TiWCo5Pt (space group #25)
functional: PET-OMat-S (machine-learned potential)
volume per atom: 12.2 Å³ per atom